r2SCAN run on L12 NbRu3 finished: volume = 14.5 Å³/atom
PBEsol run on trigonal InPd6Y2 (P-3m1, No. 164) (remark: doubtful) finished: density of states within about 0.2 eV of the Fermi level = 0.384 states/eV per atom
SevenNet-0 (machine-learned potential) run on orthorhombic I4In3K (Cmmm, No. 65) finished: shear modulus (Hill average) = 2.81 GPa, Young's modulus (Hill average) = 7.94 GPa, Poisson's ratio (Hill average) = 0.412, longitudinal speed of sound in a polycrystal = 2.171 km/s, transverse speed of sound in a polycrystal = 0.842 km/s, elastic Debye temperature = 78.95 K
PET-OMat-S (machine-learned potential) run on orthorhombic GeSeTe (I212121, No. 24) finished: volume = 32.9 Å³/atom